formula; space group; method; B0 [GPa]
Be27S26; #216; r2SCAN meta-GGA; 92
LiCoP; Pnma; r2SCAN meta-GGA; 127